First-principles data

At the r2SCAN+rVV10 level, the (001) BaSr$_2$AlP$_3$ surface (#64) shows an ionization potential of 3.05 eV.
At the r2SCAN+rVV10 level, the (01-15) Ag$_2$MgTe$_2$ surface (#166) shows an ionization potential of 4.57 eV.
According to DFT-r2SCAN, the (105) Ba$_2$CaMg$_2$As$_2$F$_4$ surface (#139) has an ionization potential of 3.50 eV.
According to DFT-r2SCAN, the (110) facet of scandium tantalate (ScTaO$_4$) (#113) has an ionization potential of 7.84 eV.
At the DFT-r2SCAN level, the (100) Cs$_2$TiMo$_3$O$_{12}$ surface (#5) shows an ionization potential of 6.87 eV.
According to DFT-r2SCAN, the (0001) K$_4$Pt$_3$S$_5$ surface (#193) has an ionization potential of 2.86 eV.
At the DFT-r2SCAN level, the (101) Tb$_4$Ga$_2$O$_9$ surface (#14) (remark: 4f levels left out) shows an ionization potential of 6.07 eV.
At the DFT-r2SCAN level, the (112) LiBa$_2$GaP$_2$H$_2$ surface (#115) shows an ionization potential of 3.90 eV.
At the r2SCAN+rVV10 level, the (001) PdSi$_4$O$_9$N$_2$ surface (#2) shows an ionization potential of 6.41 eV.
At the r2SCAN+rVV10 level, the (001) surface of RbTl2LaSeS2 (P21/m) shows an ionization potential of 4.88 eV.
At the r2SCAN+rVV10 level, the (101) Ga$_3$OCl$_5$ surface (#2) shows an ionization potential of 7.36 eV.
At the r2SCAN+U level, the (10-12) surface of CrZrSbO6 (P-31c) shows an ionization potential of 6.00 eV.